{"formula": "cleavage of the Mo(PF₃)₄–PF₃ bond in gas-phase Mo(PF₃)₅", "xc": "PBE0-D3(BJ)//ωB97X-D3(BJ)", "remark": "not checked against measurements", "BDE at 0 K [eV]": 1.75}
{"formula": "bare monoclinic ZrO2(-111)", "case": "surface Zr atom (bonded to 6 O, and to O of the adsorbate; 1.4 Å below the adsorbate-free surface's top heavy atom; one of 3 alike) beside intact adsorbed Mo(CO)6, coverage 0.75 per nm²", "xc": "PBEsol ΔSCF on r2SCAN+rVV10 geometries", "remark": "its lab check passed, but had no case like this; less sure, as electrons probably drifted into a level that the hole pulls down; less sure for a transition metal in a compound", "XPS chemical shift of Zr 3d5/2 from the substrate component [eV]": 0.01}
{"formula": "HfZrO₄ (hafnium zirconium oxide)", "sg": "Pc, No. 7", "case": "Hf-site Pt, total spin moment of 1 μB in the -3 charge state and 0 μB in the -4 charge state", "xc": "DD-r2SCAN", "remark": "it has rearranged away from the named sites; one charge is never the lowest (negative U); such values missed their lab check", "vertical emission energy for radiative electron capture at charge state -3 [eV]": 0.60, "vertical photoionization energy for electron emission from charge state -4 [eV]": 3.76}
{"formula": "cleavage of the SnH₂–CF₃ bond in gas-phase SnH₂(CF₃)", "xc": "ωB97M-V//ωB97X-D3(BJ)", "remark": "not checked against measurements", "BDE at 0 K [eV]": 1.72}